SrRhSi [P4/nmm] / optPBE-vdW / V/N 24.4 A^3/atom
Mg3Sc4Rh [P4/mmm] / DFT-PBEsol / DOS near EF (about ±0.2 eV) 0.992 states/eV per atom / spin polarisation in the vicinity of the Fermi level 4.22 %
CdPbSTe [Pmm2] / hybrid DFT (HSE06) / electron effective mass m* 0.22 m_e
Y2ZnSi [Amm2] / DFT-PBEsol / formation energy from the elements -0.64 eV atom⁻¹
NiAuIn [Imma], +3% uniaxial strain along [010], other dimensions held / MACE-MPA-0 (machine-learned potential) / E(ε) − E(0) 5.536 meV atom⁻¹ / uniaxial normal stress (compression negative) 3.010 GPa
InSnSb [P63mc], [0001] axis strained uniaxially by -2.4% / DFT-PBEsol (remark: doubtful) / DOS near EF (about ±0.2 eV) 0.402 states/eV per atom
Pt2SeS [Fmmm] / DFT-PBEsol / V/N 19.8 A^3/atom
CoAl (cobalt aluminide) [R-3m] / DFT-PBEsol / calculated band gap 0.00 eV [observed: CoAl (Pm-3m): band gap 0 eV (metallic, no gap)]